Calculated properties

Task: estimate the HSE06 result for In on Ga's site next to Mn on Ga's site in wurtzite GaN in P63mc (charge -1, spin 5/2, about Cs symmetry, nucleus: Ga with 4 N at 1.90 to 1.96 Å, 3.18 Å from the atom with the most spin, mean of 2 alike).
Answer: ⁶⁹Ga nuclear quadrupole coupling eQV_zz/h -13.2 MHz, asymmetry parameter of the electric-field-gradient (EFG) tensor 0.24, atomic spin population (Voronoi partitioning) 0.010 electrons, s-orbital spin population in the atom's PAW sphere 0.002 electrons, integrated p spin density inside the atomic PAW sphere 0.003 electrons and N$_d$↑ − N$_d$↓ in the atom's PAW sphere 0.003 electrons